Crystal & Symmetry & Case & Method & Remark & Vacuum work function [eV] \\
\hline
C14 Laves phase KAg2(10-10) surface & - & 5.0 Å thick & r2SCAN+D3(BJ)-ATM & - & 2.54 \\
Mg2La3Au3Sn & Amm2 & (010) surface, 19.6 Å film & HISS & - & 3.08 \\
Rh6NiAl5 & Cmmm & (010) surface, 12.6 Å film & N12 & - & 4.60 \\
AuZn2Ga & - & (110) surface slab, film thickness ~7 Å & WC & - & 4.48 \\
HfPdAu2(001) surface & Pmmn, #59 & 10.0 Å thick & MS0 & - & 4.65 \\
YCoSn(100) surface & Pnma, #62 & 3.6 Å thick & LDA & - & 3.65 \\
Ru2Co2NiAl5(010) surface & Amm2, #38 & 6.1 Å thick & GGA-PBEsol & - & 4.84 \\
IrNi5(10-10) surface & P-62m, #189 & 11.3 Å thick & GGA-PBEsol & - & 4.78 \\
Ti4Ir3 & - & (10-10) surface slab, roughly 13 Å in thickness, outermost Ti sites occupied by Hf & r²SCAN & - & 3.51 \\
Rh2Ni3 & Immm & (001) surface, 19.2 Å film & HSE06 & - & 4.29 \\
Hf3SnSe6Te2 & - & Te-site As (next to 3 Hf) in a sheet, 1 of 6 replaced & GGA-PBEsol & doubtful & 5.42 \\
MgScCu2 & Fm-3m & (110) surface, 8.9 Å film & GGA-PBEsol & - & 3.61 \\